compound & symmetry & system & method & remark & result & experimental value \\
\hline
Si & - & substitutional Na impurity & DD-RSH-CAM & - & transition level above valence band (+1/0) 0.42 eV; transition level below conduction band (+1/0) 0.66 eV & Si (Fd-3m): defect level below the conduction band = 0.0315 eV (for Na, donor, electrical) \\
Sm(OH)2Cl & Pnma & at 300 K & r2SCAN meta-GGA & - & lattice thermal conductivity within one 100 nm grain (a) 1.1 W/(m K); lattice thermal conductivity within one 100 nm grain (b) 6.0 W/(m K) & - \\
InRu$_3$V$_2$ & P4/mmm & - & r²SCAN + SOC & - & magnetic anisotropy constant 0.14 MJ/m³; magnetic anisotropy energy 0.038 meV per magnetic atom & - \\
Si5O(PO4)6 & R-3 & N on O's site, site 18f at 0.02 0.82 0.41, in the growth that favours it most & r²SCAN with HSE06 band edges & - & formation energy with Fermi level in mid gap 1.48 eV & - \\
SnCo & P6/mmm & - & r2SCAN meta-GGA & - & electrons per atom (filled shells, Co 3d) 8.0; band centre from the Fermi level (filled shells, Co 3d) -2.16 eV; electrons per atom (filled shells, Sn 5s) 1.5; band centre from the Fermi level (filled shells, Sn 5s) -8.11 eV; electrons per atom (filled shells, Sn 5p) 2.8; band centre from the Fermi level (filled shells, Sn 5p) -3.92 eV & - \\
amorphous Zr66Si18W16 & - & - & r2SCAN meta-GGA & a learned potential made the glass & Young's modulus 98.945 GPa & - \\
Sn$_2$BaO$_3$ & C2/c & - & r²SCAN + SOC & - & undoped Seebeck coefficient (best conducting, 600 K) 860 μV/K; undoped Seebeck coefficient (second, 600 K) -899 μV/K; undoped Seebeck coefficient (third, 600 K) -437 μV/K & - \\
AgCl$_{8}$Hg$_{2}$Tl & #2 & - & r²SCAN+rVV10 & - & quadrupole coupling size (Hg) 390 MHz; highest NQR line (Hg) 196 MHz & - \\
Pd$_6$RhNi & P4/mmm & - & r2SCAN meta-GGA & - & formation energy 0.04 eV per atom & - \\
CuLa$_4$ & I4/m & - & r2SCAN meta-GGA & - & highest NQR line (Cu) 1.91 MHz & - \\
Sr2BiV3O11 & P-1 & V on Bi's site, in the growth that favours it most & r²SCAN with HSE06 band edges & further charges may be stable & formation energy with Fermi level at valence band top (charge +2) -3.13 eV; formation energy with Fermi level at valence band top (charge +1) -1.54 eV; formation energy with Fermi level at valence band top (charge 0) 0.63 eV; formation energy with Fermi level at valence band top (charge -1) 3.84 eV & - \\
Bi$_4$Te$_3$S$_3$ & R3m & - & HSE06 + SOC & - & undoped Seebeck coefficient (a, 300 K) 5 μV/K; undoped Seebeck coefficient (a, 600 K) -8 μV/K; undoped Seebeck coefficient (a, 900 K) -28 μV/K & - \\